Simulation summary

2H-AlN, (N_i–Y_Al) defect complex, charge -1, atom: Al with 5 N at 1.86 to 1.94 Å, 1.9 Å from the defect | PBEsol ΔSCF on r2SCAN geometries (remark: such values missed their lab check, which had only other elements) | Al 2p core-level shift (CLS) referenced to the ideal bulk crystal -0.89 eV
cubic Y2O3 (Ia-3), Al on Y's site next to Ca on Y's site, charge -1, on the Y site with 6 O at 2.25 to 2.33 Å, atom: Al with 4 O at 1.85 to 1.88 Å, part of the defect | PBEsol ΔSCF on r2SCAN geometries (remark: such values missed their lab check, which had only other elements) | Al 2p core-level binding energy shift relative to substitutional Al on the Y site in charge state 0 -0.37 eV
heterostructure of Al2O3 on 4H-SiC with (0001) substrate orientation, Al atom (bonded to 3 O at 1.81 to 1.90 Å, 1 C at 2.01 Å and 1 F at 2.15 Å; bonded to the added F; 1.0 Å into the amorphous Al2O3 from the interface at the C face (000-1) of 4H-SiC) at a C dangling bond (backed by three Si) with added F (charge 0; 0.4 Å into the 4H-SiC from the interface at the C face (000-1) of 4H-SiC) in a stack | HSE06 ΔSCF (remark: atoms' shifts narrowly missed their lab check; one small model of the interface; includes a wider rearrangement of the stack; the frozen core made Al's shifts 12% off in test molecules) | Al 2p binding energy shift with respect to the same atom without the defect 0.31 eV
non-crystalline HfO2 layer over a non-crystalline Al2O3 underlayer, Al atom (bonded to 3 O at 1.78 to 1.80 Å and 1 Al at 2.70 Å; 1.5 Å from the defect's centre; 5.6 Å into the amorphous Al2O3 from the interface) at an O vacancy (charge 0; 4.2 Å into the amorphous Al2O3 from the interface) in a stack | HSE06 ΔSCF (remark: atoms' shifts narrowly missed their lab check; one small model of the interface; the frozen core made Al's shifts 12% off in test molecules) | Al 2p core-level shift with respect to the mean binding energy in the interior of a-Al2O3 without the defect -1.10 eV
amorphous Al2O3 layer between (110)-oriented molybdenum electrodes with an additional 6.2 oxygen atoms per square nanometre, Al atom (bonded to 4 O at 1.77 to 1.88 Å; 2.6 Å from the defect's centre; 2.5 Å into the amorphous Al2O3 from the electrode's outer plane) at H on O's site (1.0 Å outside the electrode's outer plane) in a stack | LAK ΔSCF on r2SCAN geometries (remark: atoms' shifts narrowly missed their lab check; one small model of the interface; the stack has a lower, rebuilt form; the frozen core made Al's shifts 12% off in test molecules) | Al 2p binding energy shift with respect to the same atom without the defect -0.18 eV
pseudomorphic Al0.25Ga0.75N on GaN(0001), Al atom (bonded to 4 N at 1.84 to 2.21 Å; 2.7 Å from the defect's centre; 0.8 Å into the Al0.25Ga0.75N from the interface at the Ga face (0001) of GaN) at an N vacancy (charge +3; 3.5 Å into the Al0.25Ga0.75N from the interface at the Ga face (0001) of GaN) in a stack | r2SCAN ΔSCF on HSE06 geometries (remark: atoms' shifts narrowly missed their lab check; one small model of the interface; the alloy is an ordered stand-in; the frozen core made Al's shifts 12% off in test molecules) | Al 2p binding energy shift with respect to the same atom without the defect 1.48 eV
non-crystalline Al2O3 layer over a non-crystalline InGa3Zn2O8 underlayer, Al atom (bonded to 5 O at 1.80 to 1.90 Å; bonded to the added O; 2.7 Å into the amorphous Al2O3 from the interface) at interstitial O (charge -2; 2.8 Å into the amorphous Al2O3 from the interface) in a stack | r2SCAN ΔSCF on HSE06 geometries (remark: atoms' shifts narrowly missed their lab check; one small model of the interface; includes a wider rearrangement of the stack; the frozen core made Al's shifts 12% off in test molecules) | Al 2p binding energy shift with respect to the same atom without the defect -1.50 eV
amorphous Al2O3 between W(110) electrodes with 6.2 more O per nm², Al atom (bonded to 6 O at 1.76 to 2.17 Å; bonded to the added O; 3.6 Å into the amorphous Al2O3 from the electrode's outer plane) at interstitial O (1.4 Å outside the electrode's outer plane) in a stack | r2SCAN ΔSCF (remark: atoms' shifts narrowly missed their lab check; one small model of the interface; the stack has a lower, rebuilt form; the frozen core made Al's shifts 12% off in test molecules) | Al 2p binding energy shift with respect to the same atom without the defect -0.15 eV